Calculated properties

reaction Rh(acac)(cod)* + O* → Rh(CH3C(O)CHC(CH2)O)(cod)* + OH* on Rh(111) precovered with 5.1 O per nm², 1.57 nm² cell, acac: acetylacetonate, cod: 1,5-cyclooctadiene by harmonic transition-state theory on rev-vdW-DF2 (remark: this method missed its lab check on clean surfaces' barriers; may be too fast, as any rise to the separated fragments isn't counted) => log10 of the forward rate coefficient in s⁻¹ per surface site at 200 °C, for unit coverages of the reactants 6.0, log10 of the forward rate coefficient in s⁻¹ per surface site at 300 °C, for unit coverages of the reactants 7.1, log10 of the forward rate coefficient in s⁻¹ per surface site at 400 °C, for unit coverages of the reactants 8.0
MoO2F2* → MoO2F* + F* on Mo(110) already carrying 10.7 × 10¹⁴ CO/cm², simulation cell of 1.12 nm² in the surface plane by harmonic transition-state theory on RPBE//rev-vdW-DF2 (remark: the barrier may be too high, as the path starts above the reactants' lowest state; the layer rearranges into a higher form than its reference, and a lower one may exist; may be too fast, as any rise to the separated fragments isn't counted; the reactant is unbound in this method, so this means little) => log10 of the forward rate coefficient in s⁻¹ at 200 °C -2.4, log10 of the forward rate coefficient in s⁻¹ at 300 °C 0.2, log10 of the forward rate coefficient in s⁻¹ at 400 °C 2.0
surface dissociation step CHCCH* + * → CHCC* + H* on Al/Ru-terminated RuAl(110) by harmonic transition-state theory on r2SCAN+rVV10//rev-vdW-DF2 (remark: the same calculation in rev-vdW-DF2 missed its lab check on barriers; the slab's lower magnetic state isn't used) => log10 of the forward rate coefficient in s⁻¹ at 200 °C 8.5, log10 of the forward rate coefficient in s⁻¹ at 300 °C 9.4, log10 of the forward rate coefficient in s⁻¹ at 400 °C 10.0, log10 of the reverse rate constant in s⁻¹ at 300 °C, per site at unit coverages 4.8
the reaction Ru(acac)2(CO)2* → Ru(acac)(CO)2* + acac* on Ru(0001) precovered with 15.7 Zn per nm², 1.59 nm² cell, acac: acetylacetonate by harmonic transition-state theory on RPBE//rev-vdW-DF2 (remark: DFT didn't follow the whole path; may be too fast, as any rise to the separated fragments isn't counted; the reactant is unbound in this method, so this means little) => log10 of the forward rate coefficient in s⁻¹ at 200 °C -7.2, log10 of the forward rate coefficient in s⁻¹ at 300 °C -3.7, log10 of the forward rate coefficient in s⁻¹ at 400 °C -1.2
reaction Ir(MeCp)(cod)* + O* → Ir(MeCp)* + cyclo[CH(O)CH2CH2CHCHCH2CH2CH]* on Ir(100), cod: 1,5-cyclooctadiene by harmonic transition-state theory on rev-vdW-DF2 (remark: this method missed its lab check on barriers; the path may rise further; only an estimate, as no saddle converged; further bonds break past the saddle) => log10 of the forward rate coefficient in s⁻¹ per surface site at 200 °C, for unit coverages of the reactants -9.8, log10 of the forward rate coefficient in s⁻¹ per surface site at 300 °C, for unit coverages of the reactants -5.6, log10 of the forward rate coefficient in s⁻¹ per surface site at 400 °C, for unit coverages of the reactants -2.6, log10 of the reverse rate constant in s⁻¹ at 300 °C, per site at unit coverages -31.2